Calculated properties

r2SCAN+rVV10 gives the (100) SnP$_{2}$N$_{4}$ surface in Cmm2, #35 a surface energy of 1.51 J/m². r2SCAN+rVV10 predicts that the (001) Ba$_{2}$PtH$_{4}$ surface in Pnma, #62 has a surface energy of 0.64 J/m².